Simulation summary

Formula	Symmetry	System	Method	Remark	Result
cubic RuAl (ruthenium aluminide)	Pm-3m, No. 221	free-standing 1.9 nm thick (110) film, slab of 9 atomic layers, ordered F adlayer (7.9 atoms/nm²) on the top surface, 300 K, transport along [001]	RPBE on rescaled r2SCAN geometries	not checked against measurements	width-normalised ballistic conductance for a chemical potential shift of -0.2 eV 28.7 G₀/nm; width-normalised ballistic conductance for a chemical potential shift of -0.1 eV 28.4 G₀/nm; width-normalised ballistic conductance for a chemical potential shift of +0.1 eV 26.3 G₀/nm; width-normalised ballistic conductance for a chemical potential shift of +0.2 eV 22.5 G₀/nm
RhAl	Pm-3m	free-standing 1.89 nm thick (110) film, 9 atomic layers, 300 K, current along [1-10]	PBEsol + non-self-consistent spin-orbit coupling on rescaled r2SCAN geometries	not checked against measurements	conductance per unit width in the ballistic limit 7.95 G₀/nm; ballistic conductance per unit cross-sectional area 0.326 ×10¹⁵ S/m²; area-normalized ballistic conductance relative to bulk 0.773; electrical conductivity normalized to the bulk value for the same constant relaxation time 0.640
cubic ZrN (zirconium nitride)	Fm-3m, No. 225	free-standing 0.49 nm thick (110) film, at 300 K, for charge transport in the [001] direction in a slab of 3 atomic planes	r²SCAN	not checked against measurements; magnetic here, unlike the bulk, perhaps spuriously	conductance per unit width in the ballistic limit 2.96 G₀/nm; ballistic conductance per unit cross-sectional area 0.472 ×10¹⁵ S/m²; area-normalized ballistic conductance relative to bulk 0.449; electrical conductivity normalized to the bulk value for the same constant relaxation time 0.212; relative contribution of the majority spin channel to the total ballistic conductance 38 %
orthorhombic IrSi (iridium monosilicide)	Pnma, No. 62	free-standing 0.63 nm thick (001) film, 8 atomic planes, Si termination top and bottom, bulk-truncated d12(Si–Ir) = 0.89 Å, 300 K, I ∥ [010]	RPBE on rescaled r2SCAN geometries	not checked against measurements	conductance per unit width in the ballistic limit 3.96 G₀/nm; ballistic conductance per unit cross-sectional area 0.484 ×10¹⁵ S/m²; area-normalized ballistic conductance relative to bulk 0.717; electrical conductivity normalized to the bulk value for the same constant relaxation time 0.576
tetragonal MoSi2 (molybdenum disilicide)	I4/mmm, No. 139	free-standing 1.36 nm thick (110) film, at 300 K, for charge transport in the [1-1-1] direction in a slab of 6 atomic planes	RPBE on rescaled r2SCAN geometries	not checked against measurements	width-normalised ballistic conductance for a chemical potential shift of -0.2 eV 5.97 G₀/nm; width-normalised ballistic conductance for a chemical potential shift of -0.1 eV 5.13 G₀/nm; width-normalised ballistic conductance for a chemical potential shift of +0.1 eV 6.10 G₀/nm; width-normalised ballistic conductance for a chemical potential shift of +0.2 eV 6.27 G₀/nm
cubic NiAl (nickel monoaluminide)	Pm-3m, No. 221	free-standing 0.61 nm thick (110) film, slab of 3 atomic layers, ordered N adlayer (8.6 atoms/nm²) on the top surface, 300 K, transport along [001]	PBEsol on rescaled r2SCAN geometries	not checked against measurements	conductance per unit width in the ballistic limit 5.42 G₀/nm; ballistic conductance per unit cross-sectional area 0.692 ×10¹⁵ S/m²; area-normalized ballistic conductance relative to bulk 0.695; electrical conductivity normalized to the bulk value for the same constant relaxation time 0.379; ballistic conductance relative to the clean film along the same crystal direction 0.576
cubic Al (aluminum)	Fm-3m, No. 225	free-standing 0.69 nm thick (111) film, slab of 3 atomic layers, ordered N adlayer (7.3 atoms/nm²) on the top surface, 300 K, transport along [1-21]	PBEsol on rescaled r2SCAN geometries	not checked against measurements	width-normalised ballistic conductance for a chemical potential shift of -0.2 eV 8.61 G₀/nm; width-normalised ballistic conductance for a chemical potential shift of -0.1 eV 8.57 G₀/nm; width-normalised ballistic conductance for a chemical potential shift of +0.1 eV 7.23 G₀/nm; width-normalised ballistic conductance for a chemical potential shift of +0.2 eV 7.55 G₀/nm
tetragonal NbAs (niobium arsenide)	I41md, No. 109	free-standing 1.18 nm thick (001) film, 8 atomic planes, different top and bottom terminations (top: Nb), ordered array of 8.3 O adatoms per nm² on the upper surface, at 300 K, current flow in the poorer-conducting in-plane ⟨100⟩ direction	r²SCAN	not checked against measurements	conductance per unit width in the ballistic limit 4.56 G₀/nm; ballistic conductance per unit cross-sectional area 0.300 ×10¹⁵ S/m²; area-normalized ballistic conductance relative to bulk 5.94; electrical conductivity normalized to the bulk value for the same constant relaxation time 5.41
CoSi2	Fm-3m	free-standing 1.24 nm thick (100) film, 9 atomic layers, both faces Si-terminated, 300 K, current along [001]	r²SCAN	not checked against measurements	conductance per unit width in the ballistic limit 14.6 G₀/nm; ballistic conductance per unit cross-sectional area 0.915 ×10¹⁵ S/m²; area-normalized ballistic conductance relative to bulk 1.15; electrical conductivity normalized to the bulk value for the same constant relaxation time 0.962
TiSi2	Fddd	free-standing 1.7 nm thick (001) film, with a the shortest axis and c the longest, 8 atomic layers, with 5.1 N atoms/nm² adsorbed in an ordered layer on the top face, 300 K, current along [1-10]	PBEsol on rescaled r2SCAN geometries	not checked against measurements; functionals differ widely on its moments	width-normalised ballistic conductance for a chemical potential shift of -0.2 eV 10.9 G₀/nm; width-normalised ballistic conductance for a chemical potential shift of -0.1 eV 10.5 G₀/nm; width-normalised ballistic conductance for a chemical potential shift of +0.1 eV 9.56 G₀/nm; width-normalised ballistic conductance for a chemical potential shift of +0.2 eV 10.4 G₀/nm
hexagonal Ru (ruthenium)	P63/mmc, No. 194	free-standing 1.71 nm thick (0001) film, slab of 8 atomic layers, ordered O adlayer (7.9 atoms/nm²) on the top surface, 300 K, transport along [1-100]	PBEsol on rescaled r2SCAN geometries	not checked against measurements	conductance per unit width in the ballistic limit 28.7 G₀/nm; ballistic conductance per unit cross-sectional area 1.31 ×10¹⁵ S/m²; area-normalized ballistic conductance relative to bulk 0.925; electrical conductivity normalized to the bulk value for the same constant relaxation time 0.669; ballistic conductance relative to the clean film along the same crystal direction 0.859
hexagonal MoP (molybdenum phosphide)	P-6m2, No. 187	free-standing 1.75 nm thick (0001) film, 11 atomic planes, Mo termination on each side, ordered H adsorption on the top surface at 5.5 atoms nm⁻², [11-20] transport at 300 K	PBEsol on rescaled r2SCAN geometries	not checked against measurements	conductance per unit width in the ballistic limit 12.6 G₀/nm; ballistic conductance per unit cross-sectional area 0.563 ×10¹⁵ S/m²; area-normalized ballistic conductance relative to bulk 0.896; electrical conductivity normalized to the bulk value for the same constant relaxation time 0.512; ballistic conductance relative to the clean film along the same crystal direction 0.902